DFT results

Within LAK on r2SCAN geometries, an O atom (bonded to 2 In, 1 Ga and 1 Zn; 3.44 Å from the defect) at an O vacancy holding one H (charge +1; as H on metal; the missing O was bonded to 2 Ga and 1 Zn; nearest metals Ga at 1.9 Å, Zn at 2.4 Å, Ga at 2.9 Å, Ga at 3.0 Å and In at 3.5 Å) in amorphous InGaZnO4 (remark: such values missed their lab check; a learned potential made the glass) is found to have a quadrupole coupling C_Q of ¹⁷O of 3.09 MHz.